Computed values

| Crystal | Space group | Functional | Remark | E_mix (ref. Cd₂SSe and Zn₂SSe, both P4̄m2) [meV/atom] |
|---|---|---|---|---|
| orthorhombic ZnCd₃S₂Se₂ | Fmm2, No. 42 | PBE+D3(BJ) | doubtful: it includes the strain energy of another functional's geometry | 4.045 |